Computed values

Within DFT-HSE06, AcHfF7 [R3] is found to have a calculated band gap of 9.6 eV. Within PBEsol+DMFT at 600 K, paramagnetic, YCrBr [P-3m1] (double counting: following, kelvin: 600) is found to have a paramagnet's gap by DMFT of 0.0 eV, a mass enhancement by DMFT of 1.7, an electronic heat capacity coefficient γ by DMFT, per formula unit of 8.4 mJ/(mol K²), a paramagnet's largest lasting local moment along one axis by DMFT of 0.8 μB and a largest instantaneous local moment along one axis by DMFT of 2.29 μB. Within PBEsol against the same structure, H3InO3 [R3c, #161] (compare: structure) is found to have an energy in PBEsol above the lower structure in its try's report of 64 meV per atom. BCCe [C2/m, #12] was studied in DFT-r2SCAN, where its shear modulus equals 62 GPa and its Young's modulus equals 154 GPa. Within r²SCAN+rVV10, RbTiF4 [Pmma] is found to have a net magnetic moment of 0.0 μB per atom. Within r²SCAN+U, TiCl3 [P-1] is found to have a density of 2.49 g/cm³ and an energy above competing phases of -104 meV/atom. Experiment gives TiCl3 (hexagonal) a density of 2.64 g/cm³ (298 K). Within DFT-r2SCAN, BEuO5P [P3_121, #152] is found to have a volume of 12 Å³ per atom. CdGe2Y2 [P4/mbm, #127] was studied in DFT-r2SCAN, where its density equals 6.46 g/cm³, its energy above competing phases equals -37 meV/atom, its cohesive energy equals 4.23 eV/atom and its states at Fermi level equals 0.28 per eV per atom.